Simulation summary

| Crystal | Space group | Case | Functional | Remark | Result |
|---|---|---|---|---|---|
| initially bare Ru(10-10), after adsorbing 17.4 Cl per nm² | - | 0.92 nm² cell | r2SCAN+rVV10 | a rebuilt layer, which a real surface needn't reach; its electronic state is in doubt; r2SCAN+rVV10's magnetism here may be an artefact; this method missed its lab check on level shifts | work function (WF) 6.51 eV; ΔΦ relative to the unmodified surface 1.65 eV |
| V_O–H complex near the m-HfO2(001)/a-SiO2 interface | - | distance to interface 2 = 0.8 Å, in m-HfO2 | HSE | one site in one model; the defect moves or rebonds away from this site; not checked against measurements | energy required to remove the H atom to a free neutral atom at fixed defect charge +1 3.73 eV |
| gaseous Zn(CH2Ph)Cl | - | name: (benzyl)chlorozinc | G0W0@ωB97X-D3(BJ)//ωB97X-D3(BJ) | - | negative of the energy of occupied level 1 relative to vacuum, counted from the highest, degenerate levels grouped 8.5 eV |
| alpha-cristobalite SiO2 (101) surface carrying 4.9 × 10¹⁴ single silanols/cm² | - | band of the O-H stretch of weakly hydrogen-bonded OH bonded to Si (the lower in wavenumber of 2 such; one mode per cell) at the reacting site after the step Mg-O-H* + HfCl4 → Mg-O-HfCl3* + HCl (earlier: MgCp2 binds at O-H and loses Cp as CpH, then H2O replaces the grafted group's Cp with OH, releasing CpH), cell area 1.6 nm² | rev-vdW-DF2 | the product may have lower forms | average length of the stretching bonds 0.980 Å |
| monoclinic ZrO2 | P21/c | F on O's site next to Y on Zr's site, charge +1, spin 1/2, on the O site with 3 Zr at a mean 2.09 Å, about C1 symmetry, nucleus: Zr with 7 O at 2.07 to 2.19 Å, 2.16 Å from the atom with the most spin | HSE | the isotropic part is numerically unsure by about 3 MHz; the isotropic part lacks core polarization | a_iso(⁹¹Zr) 11.1 MHz |
| second transition state in the aqueous cleavage of the Si-O bond of Si(OH)F2-OH by water | - | 3 further explicit waters, in pure water, associative path; at this point: H transfer | ωB97M-V/SMD//B3LYP-D4 | - | bond order (Wiberg) of the Si–O linkage to the departing fragment 0.69; IAO partial charge of the central Si 1.98 e; net atomic charge of the leaving O from IAO population analysis -0.89 e |
| reaction Ni(Me-amd)2* → Ni(CH3NC(CH3)NCH2)(Me-amd)* + H* on Al/Ni-terminated NiAl(110) precovered with 7.3 CH3 per nm² | - | 1.64 nm² cell, Me-amd: N,N'-dimethylacetamidinate | optB88-vdW//rev-vdW-DF2 | the same calculation in rev-vdW-DF2 missed its lab check on clean surfaces' barriers; the barrier may be far too high, as the path may not begin at the reactant's lowest pose; the surface itself rearranges; the layer rearranges into a higher form than its reference, and a lower one may exist | transition-state energy referenced to the vapor-phase reactant 0.35 eV |
| α-Al2O3 (0001) (hydroxylated, bridging OH: 15.3 nm⁻²) | - | surface O atom (bonded to H and 2 Al, and to Cr of the adsorbate; donating 2 H bonds to O; 0.2 Å above the adsorbate-free surface's top heavy atom) beside the adsorbed product of the step Cr(CO)6 → Cr(CO)5* + CO, at a coverage of 0.73/nm² | PBEsol ΔSCF on r2SCAN+rVV10 geometries | its lab check passed, but had no case like this; the product may have lower forms | O 1s BE (vs. E_vac of the adsorbate-free surface, one-point calibration to experiment) 535.79 eV; O 1s chemical shift referenced to the substrate's own O 1s line 1.44 eV |
| 4H-carborundum | - | V_C-H_i complex, quasi-cubic C site, spin moment 0 μB in charge state +1 and 1 μB in charge state 0 | DD-r2SCAN + one-dimensional multiphonon theory with HSE06 coupling | other routes probably dominate; such values missed their lab check badly, and real capture can be far faster | direct non-radiative multiphonon capture cross-section for electrons at 300 K, defect initially in charge state +1 5.7e-19 cm²; direct multiphonon hole capture cross-section at 300 K, charge state 0 4.9e-24 cm² |
| non-crystalline ZrF4 | - | reaction ZrH3* + F* + SiH4(g) → ZrH4* + SiH3F(g) at a top Zr atom (originally bonded to 6 F), 1.39 nm² surface cell | RPBE//r2SCAN+rVV10 | not checked against measurements; one site of one small amorphous model | reaction energy ΔE for taking up the ligand 1.03 eV |
| complex of NbH4Cl with AlH2Cl formed when NbH3Cl2 and AlH3 exchange ligands in the gas phase | - | spin multiplicity 1 | ωB97X-D3(BJ) | - | Al-Cl bond distance (bond that forms during the reaction) 2.11 Å; Mayer bond order for the aluminum–chlorine bond established in the course of the reaction 1.15 |
| amorphous Ga-Zn-O with Ga:Zn = 1:5 | - | O atom (bonded to 1 Ga and 3 Zn at 1.87 to 2.20 Å), quenched structure 3, no defects | r2SCAN with semicore states | such values missed their lab check; a learned potential made the glass | oxygen-17 quadrupolar coupling C_Q 2.85 MHz |
| amorphous InGaZnO_x (In/Ga/Zn molar ratio 1/4/1) | - | Zn atom (with a share of the trapped electrons; neighbours O at 1.98, 2.00 and 2.12 Å; nearest metal Ga at 2.47 Å; 1.71 Å from the defect) at an O vacancy (charge 0; the missing O was bonded to 1 In, 2 Ga and 1 Zn; nearest metals Ga at 1.5 Å, Zn at 1.7 Å, Ga at 2.3 Å, In at 2.3 Å and Ga at 3.5 Å) | LAK on r2SCAN geometries | such values missed their lab check; a learned potential made the glass | ⁶⁷Zn C_Q 14.6 MHz; asymmetry parameter η of the electric field gradient tensor 0.89 |
| one O atom on suspended monolayer graphene with a mono-F-terminated V6 vacancy (6 terminated rim atoms) | - | - | transition-state theory on HSE06-D3(BJ) on r2SCAN+rVV10 geometries | not checked against measurements; only between two bound sites, not for getting free; rough, by a factor of ten or more; no tunnelling | lg(k_cross/s⁻¹) for the barrier through the sheet (from the landing site, 25 °C) -11.2; lg(k_cross/s⁻¹) for the barrier through the sheet (from the landing site, 400 °C) 2.3 |
| wurtzite gallium(III) nitride | P63mc | Rh_Ga center, charge +1, spin 1/2, about C1 symmetry, nucleus: Ga with 4 N at 1.93 to 1.99 Å, 3.24 Å from the atom with the most spin | HSE | the isotropic part lacks core polarization | ⁶⁹Ga principal hyperfine coupling constant (smallest in magnitude) 26.0 MHz; ⁶⁹Ga principal hyperfine coupling constant (second largest in magnitude) 27.0 MHz; largest-magnitude principal value of the ⁶⁹Ga hyperfine tensor 32.3 MHz |
| monoclinic HfO2(-111), bare before 3.1 nm⁻² of HCl was added | - | recoil ejection of HfCl from the surface, 1.31 nm² cell, 0 K, initial velocity along the outward normal given to the whole HfCl unit, which is anchored by 5 Hf-O bonds and whose Hf sits 2.47 Å below the top atom | PBEsol on r2SCAN geometries | not checked against measurements | E_removal (neutral HfCl to infinite separation, unrelaxed) 20.00 eV |